First-principles data

crystal	case	method	remark	result
free-standing TiO2(110) thin film (rutile, P42/mnm, 6 cation layers)	2×1 cell, bare, doped with 1 N for O and 1 F for O per 38 Å² cell, dopants in the outermost cation layer	LDA on r²SCAN+rVV10 geometries	not checked against measurements	solution energy (taking up HF and NH3 and giving off H2O) 1.007 eV per N; change on doping in the vacuum-level step (face near the dopants minus far face) -0.25 eV
slab model of the tetragonal Hf0.5Zr0.5O2 (101) surface (P42/nmc, free-standing, 6 cation layers)	indexed on a 3.6 × 3.6 × 5.2 Å cell, Hf and Zr in alternate planes, with 2 H2O taken up on each face, doped with 2 N for O and 1 O vacancy per 45 Å² cell, dopants in the middle layers	PBEsol on r²SCAN+rVV10 geometries	not checked against measurements	solution energy (taking up NH3 and giving off H2O) 2.402 eV per N
substrate-free HfO2 film 6 cation layers thick, cut parallel to the (001) plane of the antipolar Pbca crystal	indexed on a 10.0 × 5.2 × 5.0 Å cell, bare, doped with 2 N for O and 1 O vacancy per 52 Å² cell, dopants in the middle layers	PBEsol on r²SCAN+rVV10 geometries	not checked against measurements; includes a rearrangement of a face	solution energy (taking up NH3 and giving off H2O) 2.924 eV per N; magnitude of the change on doping in the vacuum-level step 2.13 eV
free-standing (010) slab of polar orthorhombic (Pca21) ZrO2 with 6 cation layers	polar axis c, 2×1 cell, bare, doped with 2 N for O and 1 O vacancy per 54 Å² cell, dopants in the outermost cation layer	r²SCAN+rVV10	not checked against measurements	solution energy (taking up NH3 and giving off H2O) 2.607 eV per N; change on doping in the vacuum-level step (face near the dopants minus far face) -1.05 eV